DFT-HSE06 gives F on O's site in amorphous InGaZnO4 of low density (5.24 g/cm³) (mean over 3 sites with 1 In + 1 Ga + 1 Zn around the replaced O) (remark: a learned potential made the glass; not checked against measurements; some of its traps are shallow in r2SCAN, and may ionise in a larger cell) a (+1/-1) CTL below the CBM of -0.17 eV.
rev-vdW-DF2//r2SCAN+rVV10 gives initially bare α-quartz SiO2(0001), closed by siloxane bridges, after adsorbing 7.0 HCl per nm² (1.44 nm² cell) (remark: a rebuilt layer, which a real surface needn't reach) a shift of the vacuum level from the unmodified surface, relative to the potential deep in the slab of -0.56 eV.